DFT results

## GaZn8 (space group R-3m, no. 166)
r²SCAN results
density: 7.42 g/cm³
energy above competing phases: 30 meV/atom
cohesive energy: 1.59 eV/atom
states at Fermi level: 0.19 per eV per atom

## MgOHF (space group Pmn21, no. 31)
r²SCAN results
density: 2.87 g/cm³
energy above competing phases: 10 meV/atom
cohesive energy: 4.55 eV/atom
observed: MgOHF (phase not stated): density = 2.743 g/cm³ (X-ray density, X-ray cell volume)

## ordered Ag3Cd0.5Zn0.5 (space group Fm-3m, no. 225)
GGA-PBEsol results
density: 10.28 g/cm³
states at Fermi level: 0.26 per eV per atom

## Ta3CsTe3 (space group Cmcm, no. 63)
r2SCAN+rVV10 results
density: 7.53 g/cm³
energy above competing phases: 65 meV/atom
cohesive energy: 5.27 eV/atom
states at Fermi level: 0.40 per eV per atom

## In3ThY2Lu2 (space group Cmcm, no. 63)
r²SCAN results
density: 8.00 g/cm³
energy above competing phases: 17 meV/atom
cohesive energy: 4.22 eV/atom
states at Fermi level: 0.81 per eV per atom

## TiOF (space group P4/mmm, no. 123)
r2SCAN+rVV10 results
density: 4.32 g/cm³
energy above competing phases: 3 meV/atom
cohesive energy: 6.31 eV/atom
states at Fermi level: 0.38 per eV per atom
observed: TiOF (rutile, P42/mnm): density = 4.22 g/cm³ (X-ray density, X-ray cell)

## SiF2 (space group C2/m, no. 12)
r2SCAN+rVV10 results
density: 2.47 g/cm³
cohesive energy: 4.83 eV/atom

## AgSb6PTe2 (space group R-3m, no. 166)
r2SCAN+rVV10 results
density: 6.92 g/cm³
energy above competing phases: 98 meV/atom
cohesive energy: 2.78 eV/atom
states at Fermi level: 0.37 per eV per atom

## Bi2LaO4I (space group P4/mmm, no. 123)
r2SCAN+rVV10 results
density: 8.05 g/cm³
energy above competing phases: -66 meV/atom
cohesive energy: 4.88 eV/atom

## NbPmO4 (space group C2/c, no. 15)
r²SCAN results
density: 6.35 g/cm³
energy above competing phases: -128 meV/atom

## Pd2Li3 (space group R-3m, no. 166)
r²SCAN results
density: 5.70 g/cm³
energy above competing phases: 21 meV/atom
cohesive energy: 2.94 eV/atom
states at Fermi level: 0.20 per eV per atom

## MoTaRbO6 (space group P41, no. 76)
r²SCAN results
density: 5.39 g/cm³
energy above competing phases: 4 meV/atom
cohesive energy: 6.06 eV/atom